orthorhombic Ta3N5, Fe interstitial by DFT-r2SCAN => r_min(Fe–N), charge state q = +4 1.87 angstrom, r_min(Fe–N), charge state q = +3 2.16 angstrom, r_min(Fe–N), charge state q = +2 2.22 angstrom, r_min(Fe–N), charge state q = +1 2.23 angstrom, r_min(Fe–N), charge state q = 0 2.02 angstrom